tetragonal Ta2Cr intermetallic [#139], (001)-oriented surface, 4.8 Å film by r2SCAN (remark: doubtful) → vacuum work function 3.72 eV
rhombohedral KCaBr3 (potassium calcium bromide) [#148], (0001)-oriented surface, 14.3 Å film by HSE06 → E_surf 0.11 J/m²
rhombohedral Ta2Mo5 intermetallic [#166], (0001)-oriented surface, 19.3 Å film by HSEsol+SOC → calculated bandgap 0.00 eV
Ti4CrGa3 [I4/mmm], (100) surface, 10.7 Å film by r2SCAN → vacuum work function 4.53 eV